Computed values

When rhombohedral MnO (space group #166) (ε_biax = -1% in the (0001) plane) is calculated with PET-OMat-S (machine-learned potential) (remark: doubtful), the energy relative to the unstrained cell is 1.817 meV/atom and the mean in-plane stress, positive in tension is -2.589 GPa. We ran PET-OMAD-S (machine-learned potential) on tetragonal AgBiOTe (space group #129) (shear strain of +3.38% between the [100] and [001] directions) and found that its energy relative to the unstrained cell is 2.209 meV/atom and its shear stress is 0.979 GPa. We ran rigid-ion Morse (force field) on orthorhombic Mg3ZnO4 (space group #65) (+1% [100] uniaxial strain) and found that its energy relative to the unstrained cell is 0.754 meV/atom and its uniaxial stress, positive in tension is 2.545 GPa. We ran GFN1-xTB (tight binding) on wurtzite InN (ε_biax = -0.75% in the (10-10) plane) and found that its energy relative to the unstrained cell is 0.780 meV/atom and its mean in-plane stress, positive in tension is -0.967 GPa. We ran PET-MAD-S 1.6 (machine-learned potential) on ScInN2 (space group R-3m) (+3% uniaxial strain along [0001], other dimensions held) and found that its energy relative to the unstrained cell is 12.50 meV/atom and its uniaxial stress, positive in tension is 11.10 GPa. We ran PET-MAD-S 1.6 (machine-learned potential) on monoclinic Sn2Mo2N5F5 (space group #6) (shear strain of +1.5% between the [001] and [010] directions) (remark: doubtful: the cells may differ in a second way, such as a distortion that only some of them made, so their differences needn't come from the stated change) and found that its energy relative to the unstrained cell is -35.84 meV/atom and its shear stress is 0.295 GPa. When rhombohedral GeTe (+0.5% [11-20] uniaxial strain) is calculated with DFT-LDA, the energy relative to the unstrained cell is 0.159 meV/atom and the uniaxial stress, positive in tension is 0.397 GPa. When monoclinic LaLuF6 (space group #10) (+2.4% [010] uniaxial strain) is calculated with DFT (PBE), the energy relative to the unstrained cell is 2.333 meV/atom and the uniaxial stress, positive in tension is 2.325 GPa.